First-principles data

Q: What does r²SCAN+rVV10 give for SiCl₄ adsorbed on the bare a-InGaZnO₄ surface (a = amorphous) (not dissociated, surface concentration 0.86E14 cm-2) (remark: one small patch, and a learned potential made the glass; at best metastable, as a reacted form is lower in r2SCAN+rVV10)?
A: The shortest bond from adsorbate Cl to surface Zn is 2.35 Å, the shortest bond from adsorbate Si to surface O is 1.74 Å and the largest change in Si-Cl bond length on adsorption is 0.256 Å.

Q: What does r²SCAN+rVV10 give for SiMe3Cl adsorbed on fluorinated wurtzite ZnO(10-10), with 11.9 F per nm² (coverage 0.75 per nm², intact) (remark: the surface is metastable, as it has a lower form; at best metastable, as a reacted form is lower in r2SCAN+rVV10; a bond of the surface opens)?
A: The shortest bond from adsorbate Cl to surface Zn is 2.38 Å, the largest change in Si-Cl bond length on adsorption is 0.085 Å and the largest change in Si-C bond length on adsorption is -0.015 Å.